compound	symmetry	method	splitting of the top two valence bands [eV]
FrCa2Ta3O10	P4/mmm	DFT (r2SCAN)	0.00
AcBiOSe2	P4/nmm	r2SCAN+rVV10	0.00
YGeSbO5	Pbca	DFT (r2SCAN)	0.00
SrPdS2	Cmcm	DFT (r2SCAN)	0.35
CdGaF5·7H2O	P-1	r2SCAN+rVV10	0.01
guanidinium tribromocadmate	C2/c	r2SCAN+rVV10	0.04
CsNaThBr6	P-31c	r2SCAN+rVV10	0.00
TlCdSeCl	P3m1	r2SCAN+rVV10	0.20
Ac2ReO5	I4/m	DFT (r2SCAN)	0.00
Cs2LiGeCl5	Cmc2_1	r2SCAN+rVV10	0.00
CsCd(SCN)3	P2_1/c	DFT (r2SCAN)	0.00
La2TiVN5	Cmc2_1	DFT (r2SCAN)	0.33